Formula & Space group & Functional & Theoretical band gap [eV] \\
\hline
monoclinic Au$_4$AgPd & C2/m & LDA & 0.00 \\